Computed values

Ti + Ag system (two neutral atoms in free space), lowest electronic state found, unrestricted calculation; scalar-relativistic r2SCAN; net number of unpaired electrons at 1.2 Å 3; net number of unpaired electrons at 1.3 Å 3; net number of unpaired electrons at 1.4 Å 3; net number of unpaired electrons at 1.5 Å 3; net number of unpaired electrons at 1.6 Å 3; net number of unpaired electrons at 1.8 Å 3
Na + Ti system (two neutral atoms in free space), lowest electronic state found, unrestricted calculation; scalar-relativistic r2SCAN; net number of unpaired electrons at 1.5 Å 3; net number of unpaired electrons at 1.6 Å 3; net number of unpaired electrons at 1.8 Å 3; net number of unpaired electrons at 2 Å 3; net number of unpaired electrons at 2.2 Å 3; net number of unpaired electrons at 2.4 Å 3
Mo + Tl system (two neutral atoms in free space), lowest electronic state found, unrestricted calculation; scalar-relativistic Hartree-Fock (remark: unlike r2SCAN's); net number of unpaired electrons at 1.3 Å 3; net number of unpaired electrons at 1.4 Å 3; net number of unpaired electrons at 1.8 Å 5; net number of unpaired electrons at 2.2 Å 7; net number of unpaired electrons at 2.4 Å 7; net number of unpaired electrons at 2.6 Å 7
Fe + Ge system (two neutral atoms in free space), lowest electronic state found, unrestricted calculation; scalar-relativistic LDA (remark: unlike r2SCAN's); net number of unpaired electrons at 1 Å 0.00; net number of unpaired electrons at 1.2 Å 0.00
an isolated pair of neutral P and Mo atoms, lowest electronic state found, spin-unrestricted; scalar-relativistic ωB97M-V (remark: unlike r2SCAN's); net number of unpaired electrons at 0.2 Å 1
Ca + Sr system (two neutral atoms in free space), lowest electronic state found, unrestricted calculation; scalar-relativistic MP2 (remark: unlike r2SCAN's); net number of unpaired electrons at 0.9 Å 0.00; net number of unpaired electrons at 1.2 Å 2; net number of unpaired electrons at 2.6 Å 0.00; net number of unpaired electrons at 2.8 Å 0.00
He + Ba system (two neutral atoms in free space), lowest electronic state found, unrestricted calculation; scalar-relativistic CCSD(T) (remark: unlike r2SCAN's); net number of unpaired electrons at 0.9 Å 0.00; net number of unpaired electrons at 1 Å 0.00; net number of unpaired electrons at 1.1 Å 0.00
an isolated pair of neutral V and As atoms, lowest electronic state found, spin-unrestricted; scalar-relativistic ωB97M-V (remark: unlike r2SCAN's); net number of unpaired electrons at 1.5 Å 2
Si + Kr system (two neutral atoms in free space), lowest electronic state found, unrestricted calculation; scalar-relativistic LDA (remark: unlike r2SCAN's); net number of unpaired electrons at 0.6 Å 2; net number of unpaired electrons at 0.7 Å 2
C + Na system (two neutral atoms in free space), lowest electronic state found, unrestricted calculation; scalar-relativistic Hartree-Fock (remark: unlike r2SCAN's); net number of unpaired electrons at 0.8 Å 3; net number of unpaired electrons at 0.9 Å 3; net number of unpaired electrons at 1 Å 3
Li + Ir system (two neutral atoms in free space), lowest electronic state found, unrestricted calculation; scalar-relativistic Hartree-Fock (remark: unlike r2SCAN's); net number of unpaired electrons at 1.2 Å 2
Ru + Pb system (two neutral atoms in free space), lowest electronic state found, unrestricted calculation; scalar-relativistic MP2 (remark: unlike r2SCAN's); net number of unpaired electrons at 0.5 Å 2; net number of unpaired electrons at 1 Å 0.00; net number of unpaired electrons at 1.1 Å 0.00; net number of unpaired electrons at 1.2 Å 0.00; net number of unpaired electrons at 1.6 Å 2; net number of unpaired electrons at 1.8 Å 0.00
Li + Mn system (two neutral atoms in free space), lowest electronic state found, unrestricted calculation; scalar-relativistic Hartree-Fock (remark: unlike r2SCAN's); net number of unpaired electrons at 0.45 Å 2; net number of unpaired electrons at 0.5 Å 2; net number of unpaired electrons at 0.6 Å 2; net number of unpaired electrons at 0.7 Å 2; net number of unpaired electrons at 0.8 Å 2; net number of unpaired electrons at 0.9 Å 2
an isolated pair of neutral Al and Zr atoms, lowest electronic state found, spin-unrestricted; scalar-relativistic Hartree-Fock (remark: unlike r2SCAN's); net number of unpaired electrons at 0.45 Å 3; net number of unpaired electrons at 0.6 Å 3; net number of unpaired electrons at 0.7 Å 3; net number of unpaired electrons at 1 Å 5; net number of unpaired electrons at 1.1 Å 5; net number of unpaired electrons at 1.8 Å 5
an isolated pair of neutral Ca and Ba atoms, lowest electronic state found, spin-unrestricted; scalar-relativistic Hartree-Fock (remark: unlike r2SCAN's); net number of unpaired electrons at 0.3 Å 2; net number of unpaired electrons at 0.35 Å 4; net number of unpaired electrons at 0.4 Å 0.00; net number of unpaired electrons at 3.25 Å 0.00
Be + Bi system (two neutral atoms in free space), lowest electronic state found, unrestricted calculation; scalar-relativistic r2SCAN; net number of unpaired electrons at 1.6 Å 1; net number of unpaired electrons at 1.8 Å 1; net number of unpaired electrons at 2 Å 1; net number of unpaired electrons at 2.2 Å 3